First-principles data

CuAgHPS4 (P1)
functional: HSE06 hybrid DFT
remark: doubtful: it includes the strain energy of another functional's geometry
ΔH_mix relative to Ag2HPS4 (P1) and Cu2HPS4 (P1): -0.357 meV atom⁻¹